{"compound": "SrPbHf2O6", "space_group": "I4mm", "method": "PBE", "remark": "doubtful", "hole mass (harmonic mean over directions) [m_e]": 1.562}
{"compound": "Co2ZrSnH6", "space_group": "Amm2", "system": "spins ferromagnetic", "method": "optB86b-vdW", "density of states within about 0.2 eV of the Fermi level [states/eV per atom]": 0.484, "spin polarisation near the Fermi level [%]": -2.87}